| Compound | Case | Method | Remark | Result |
|---|---|---|---|---|
| substitutional hydrogen impurity on a host site 0.8 Å below the stepped (10-15) face of ruthenium | vacancy formation included, H at the side of the vacancy | RPBE on rescaled rev-vdW-DF2 geometries | the same calculation in rev-vdW-DF2 missed its lab check on pure metals; metastable, as the impurity lies lower away from the site | replacement energy of Ru by H, with ½ H2(g) as the H source and solid Ru as the Ru reservoir 1.09 eV; energy of segregation from the corresponding site 3.9 Å deep to this site (negative if favorable) -1.36 eV |
| clean m-HfO2(001) | C atom (bonded to 3 H and N; one of 2 alike) of intact adsorbed SiMe3(NMe2), surface concentration Γ = 0.95 nm⁻² | r2SCAN ΔSCF on r2SCAN+rVV10 geometries | not checked against measurements; the surface is metastable, as it has a lower form; a bond of the surface opens | C 1s core-level shift relative to C bonded to 3 H and one N in gas-phase SiMe3(NMe2) 0.27 eV; initial-state component of the C 1s chemical shift with respect to C with one N and 3 H neighbours in N,N-dimethyltrimethylsilylamine vapour 1.49 eV; electronic relaxation component of the C 1s core-electron binding energy (CEBE) shift from C coordinated by 3 H and one N in gas-phase N,N-dimethyltrimethylsilylamine -1.22 eV |
| β-Si3N4(0001) functionalized with 6.0 NH2 and 6.0 NH per square nanometer | reaction N-SiH2(SiH3)* + NH3 → N-SiH2(NH2)* + SiH4 (co-reactant's ligand exchange; following N-H* + Si3H8 → N-SiH2(SiH3)* + SiH4; the grafted Si is bonded to one NH of the surface), 1.50 nm² supercell | RPBE//r2SCAN+rVV10 | r2SCAN+rVV10 missed its lab check on barriers | E(TS) − E(adsorbed reactants) 1.26 eV; energy of the transition state with respect to the infinitely separated reactants 1.40 eV; reverse barrier height measured from the adsorbed product state 1.55 eV; overall Ea (max. rise from any state to a later state, incl. desorption) 1.40 eV |
| hydrogen-terminated Ge(001)-2×1 surface | reaction GeH3SiH3(g) + H* → GeH3* + SiH4(g) (exchange with a surface group; the molecule's Ge atom gives one of its own H atoms to the leaving group, and takes the surface's) at a surface Ge atom, 2.56 nm² surface cell | ωB97M-V//r2SCAN+rVV10 with a CCSD(T) cluster correction | not checked against measurements; the saddle covers only part of the step | surface reaction barrier from the adsorbed reactant, E_act 1.64 eV; TS energy vs. separated reactants 1.13 eV; reverse reaction barrier relative to the adsorbed product state 1.89 eV; effective energy barrier including the desorption step (largest climb from any state to any later state) 1.64 eV |
| F on O's site in amorphous In-Ga-Zn oxide (In:Ga:Zn = 1:4:1) | at an O site originally bonded to Ga at 1.81 Å, Ga at 1.93 Å, Ga at 1.94 Å, Fermi level at the conduction band minimum, against ½F2 and ½O2 | HSE06 (relaxed in HSE06) | a learned potential made the glass; not checked against measurements; one site in one model | E_form, charge state +1 -0.25 eV |
| reaction NiCp(NO)* → Ni(NO)* + (Cp)* on Si-terminated NiSi2(111) precovered with 7.8 H per nm² | surface cell area 1.15 nm² | optB88-vdW//rev-vdW-DF2 | the same calculation in rev-vdW-DF2 missed its lab check on clean surfaces' barriers; the layer rearranges into a higher form than its reference, and a lower one may exist; the path may rise further; only an estimate, as no saddle converged | barrier height from the adsorbed reactant to the transition state 1.34 eV; TS energy vs. gas-phase reactant 0.74 eV |
| Si dangling bond (backed by two Si and one O) with added H near the interface of SiO2 on Si0.75Ge0.25(001) strained to Si | 0.8 Å deep in Si0.75Ge0.25, measured from interface 2 | r²SCAN | one site in one model; shallow levels aren't counted; a lower structure may be missing | charge state stable throughout the band gap of Si0.75Ge0.25 0.00 e |
| Sn_4/4H-SiC(0001) with each topmost Si atom capped by one H | most favorable adsorption geometry found, cluster unreacted with the surface | HSE06+D3(BJ)//r2SCAN+rVV10 | the same calculation in r2SCAN+rVV10 missed its lab check | energy released per atom when isolated adatoms aggregate into the cluster (positive if exothermic) 1.84 eV; cohesive energy per atom of the adsorbed cluster, including its bonding to the surface, vs. free atoms (positive = bound) 2.50 eV; fragmentation energy into adsorbed clusters of 2 and 2 atoms 3.79 eV |
| the aqueous cleavage of the Si-N bond of Si(NH2)2(OH)-NHSiH3 (a cluster model of silicon nitride) by H3PO4 | 6 further explicit waters, etchant at 1 mol/L, associative path | ωB97M-V/C-PCM//B3LYP-D4 | this method missed its lab check | G(INT3, adduct) − G(separated reactants) at 25 °C -21.9 kJ/mol; ΔG(TS4) vs. separated reactants (H transfer, 25 °C) -21.3 kJ/mol; G_rel of the 4th intermediate (adduct, 25 °C, separated reactants as reference) -28.2 kJ/mol; free energy of TS5 (2 H transfers) relative to isolated reactants at 25 °C -13.6 kJ/mol; G(fifth intermediate, adduct) − G(separated reactants) at 25 °C -56.6 kJ/mol; ΔG(TS6, Si–N cleavage) vs. separated reactants at 25 °C -38.4 kJ/mol |
| (10-10) surface of GaN with one NH2 group bound to each outermost gallium atom and one hydrogen atom to each outermost nitrogen atom | O atom (bonded to Mo; accepting an H bond from N; one of 2 alike) of intact adsorbed MoO2Cl2, surface concentration Γ = 1.01 nm⁻² | r2SCAN on r2SCAN+rVV10 geometries | - | O Bader charge (ground state) -0.88 e; max–min spread in initial-state O 1s chemical shifts among like atoms 0.06 eV |
| amorphous multicomponent oxide with In, Ga and Zn cations in a mole ratio of 1:3:6 | In atom (neighbours O at 2.03, 2.06, 2.10 and 2.13 Å; nearest metal Zn at 2.96 Å; 4.64 Å from the defect) at an O vacancy holding one H (charge 0; as H on metal; the missing O was bonded to 1 Ga and 3 Zn; nearest metals Zn at 1.6 Å, Ga at 1.8 Å, Zn at 2.2 Å, Zn at 2.7 Å and Zn at 3.5 Å) | HSE06 on r2SCAN geometries | a learned potential made the glass; this form is never the stable one in HSE06 | s-projected atomic spin population (PAW sphere) 0.006 electrons; α minus β p-electron population in the atom's PAW sphere 0.003 electrons; local d spin magnetization in the PAW sphere 0.000 electrons |
| Si(001)-2×1 without spectator adsorbates | band of the Si-H stretch of SiH bonded to three Si (one mode per cell) at the reacting site before the step Cl* + H* → HCl(g) (at the two atoms of one dimer (Si-Cl and Si-H)), cell area 2.4 nm² | r2SCAN+rVV10 | not checked against measurements | IIR per cell (E ⊥ surface) 12 km/mol |